DFT results

| crystal | system | method | remark | molecular adsorption energy (negative if bound) [eV] |
|---|---|---|---|---|
| clean Cu(111) | SiH3(NSi2H6) adsorbed on a full inhibitor layer of aniline (bound by aniline → C6H6N* + ½ H2; 5.4 per nm²), less one molecule per cell,, 1.48 nm² surface unit cell | r²SCAN+rVV10 | not checked against measurements | -0.33 |
| bare W(110) | WOCl4 adsorbed on a full inhibitor layer of butanethiol (bound by BuSH → C4H9S* + ½ H2; 6.1 per nm²), 1.48 nm² cell | rev-vdW-DF2//r²SCAN+rVV10 | not checked against measurements; the adsorbed precursor is ionized, so this holds only at about one per cell | -1.17 |
| amorphous MoO3 surface bearing 4.1 OH groups per square nanometer, a model of the native oxide on Mo metal | bis(ethylcyclopentadienyl)ruthenium adsorbed on a full inhibitor layer of pyridine (bound by pyridine → C5H4N* + H*; 2.0 per nm²), less one molecule per cell,, 1.46 nm² surface unit cell | r²SCAN+rVV10 | not checked against measurements; one patch of a glass that a learned potential made | -0.98 |
| clean TiN(100) surface | H2 adsorbed on a full inhibitor layer of acetic acid (bound by AcOH → C2H3O2* + ½ H2; 5.6 per nm²), 1.78 nm² surface unit cell | rev-vdW-DF2//r²SCAN+rVV10 | r2SCAN+rVV10 missed its lab check on layers' densities and losses | -0.10 |